Calculated properties

Calculations on Li2NiZrO4 (I-4m2, tetragonal) with r2SCAN+U yield a Ni 3d PDOS per atom integrated over occupied states of 8.2, a mean energy of the filled nickel 3d states measured from the valence band edge of -2.61 eV, a Zr 4d PDOS per atom integrated over occupied states of 1.8, a mean energy of the filled zirconium 4d states measured from the valence band edge of -3.81 eV, an O 2p PDOS per atom integrated over occupied states of 5.1 and a mean energy of the filled oxygen 2p states measured from the valence band edge of -2.54 eV.
Calculations on Mo2CoIr (Pmm2) with r²SCAN yield a mean Bader charge on molybdenum atoms of 0.63 e, a mean Bader charge on cobalt atoms of -0.21 e and a mean Bader charge on iridium atoms of -1.05 e.
Calculations on Y3FeAlS7 (P63, hexagonal) with r²SCAN yield an elastic tensor component C11 of 109 GPa, an elastic tensor component C12 of 42.7 GPa, an elastic tensor component C13 of 45.4 GPa, an elastic tensor component C33 of 111 GPa and an elastic tensor component C44 of 36.9 GPa.
Calculations on Ca4SiN4 (P21/c) with r²SCAN yield an elastic tensor component C11 of 177 GPa, an elastic tensor component C12 of 64.3 GPa, an elastic tensor component C13 of 67.8 GPa, an elastic tensor component C22 of 186 GPa, an elastic tensor component C23 of 29.8 GPa and an elastic tensor component C33 of 157 GPa.
Calculations on YRhZnGe2 (I-4m2, tetragonal) with r²SCAN yield a CIELAB lightness L* of 75, an a* of 4, a color parameter b* of 5 and a CIELAB chroma C* of 6.
With r²SCAN, we obtain for LaIrAl2 (R-3m, rhombohedral) a Fermi-level density of states g(E_F) in the presence of SOC of 0.66 per eV per atom and a cohesive energy including spin-orbit coupling of 5.15 eV per atom.
With r²SCAN, we obtain for Cs2BaOs3O12 (R-3m) a V_zz(Cs) of -5.54 ×10²¹ V/m², an asymmetry parameter η of the Cs EFG tensor of 0.00, a Cs quadrupolar coupling constant C_Q (absolute value) of 0.459 MHz, a highest zero-field quadrupole resonance frequency of the Cs nuclei of 0.098 MHz, a V_zz(Ba) of 1.99 ×10²¹ V/m² and an asymmetry parameter η of the Ba EFG tensor of 0.00.
With r2SCAN+rVV10, we obtain for C15H9Br3N2O2 (P1, triclinic) an a-axis hole effective mass of 2.9 mₑ and an effective mass of holes at an angle of 13° to [1−1−1] of 15 mₑ.
Calculations on NaIF4 (I4/mcm) with r2SCAN + spin-orbit coupling yield a spin splitting of the valence band of 0.00 meV, a valence-band linear Rashba/Dresselhaus spin-splitting coefficient of 0.00 eV Å, a spin-orbit split-off energy of the conduction band of 0.48 eV, a spin-splitting energy ΔE (CB) of 0.00 meV and a spin-splitting coefficient α_CB of 0.00 eV Å.
With r²SCAN, we obtain for Ni2Zn5 (P4/mbm, tetragonal) a minimum nickel–zinc bond distance d_min of 2.52 Å and a closest Zn–Zn contact distance of 2.54 Å.
Calculations on Pd4AuBi (C2/m, monoclinic) with r²SCAN yield an avg. Bader vol. (Pd) of 16.2 Å³, an avg. Bader vol. (Au) of 18.2 Å³ and an avg. Bader vol. (Bi) of 18.5 Å³.
With r2SCAN+U shifted to the HSE06 gap, we obtain for TlFeMo2O8 (P-3m1, trigonal) a static refractive index n(0) of 2.02, an ε_inf of 4.08, a n at 589 nm of 2.09, a long-wavelength Δn of 0.018, a birefringence value (Δn) at λ = 589 nm of 0.014 and an Abbe no. of 18.